Calculated properties

According to r²SCAN+rVV10, the reaction O-BMe2* + O3 → O-BMe(OOOMe)* (oxidant's insertion; following O-H* + BMe3 → O-BMe2* + CH4; the grafted B is bonded to one O of the surface) on alpha-cristobalite SiO$_2$ (101) surface, single silanol coverage 4.9 /nm² (surface cell area 1.63 nm²) has a change in the pre-reaction adsorption energy on including ZPE of 0.02 eV. According to PBEsol ΔSCF on r²SCAN+rVV10 geometries, a surface Hf atom (bonded to 6 O, and to Cl of the adsorbate; 1.1 Å below the adsorbate-free surface's top heavy atom; one of 2 alike) beside intact adsorbed SiCl4 on bare monoclinic-phase HfO$_2$ (001) substrate (coverage = 0.95/nm2) (remark: its lab check passed, but had no case like this; the surface is metastable, as it has a lower form; its calibration, in a metal, may not carry over; at best metastable, as a reacted form is lower; less sure for a transition metal in a compound) has a Hf 4f7/2 core ionization energy (relative to the vacuum level of the surface with no adsorbate, calibrated using one experimental peak) of 21.92 eV.